Task: estimate the HSE06 ΔSCF on r2SCAN+rVV10 geometries result for an O atom (in C12H10Co2O6; bonded to C; one of 3 alike) of reacted dicobalt hexacarbonyl tert-butylacetylene (rearranged) on bare monoclinic HfO2(-111) (coverage 0.76 per nm²) (remark: its lab check passed, but had no case like this; other products may be lower; less sure, as electrons probably drifted into a level that the hole pulls down).
Answer: core-level O 1s binding energy (from the vacuum level of the adsorbate-free surface, calibrated to one measured line) 539.62 eV and core-level O 1s binding-energy shift (relative to the substrate's own line) 4.14 eV

Q: What does HSE06//r2SCAN+rVV10 give for the reaction O(g) → O(surface) on initially unpassivated GaAs(110) with oxygen adsorbed to an areal density of 8.9 atoms/nm² (1.35 nm² surface cell) (remark: r2SCAN+rVV10 missed its lab check on metals; a rebuilt layer, which a real surface needn't reach)?
A: The mean reaction energy (from zero up to this coverage) is -5.10 eV.